First-principles data

MoSSe in P63mc by TPSS (remark: doubtful: it includes the strain energy of another functional's geometry) → formation energy per atom -0.75 eV atom⁻¹
CsNC in Amm2 by r2SCAN meta-GGA → mass density 3.437 g/cm3, avg. NN distance r_NN 1.869 angstrom, a-axis lattice constant 4.042 angstrom, b 5.803 angstrom, unit-cell edge length c 6.548 angstrom, average distance from the C site to its first coordination shell 1.170 angstrom; vs experimental value: CsNC (cubic, Pm-3m): density = 3.34 g/cm³ (298 K)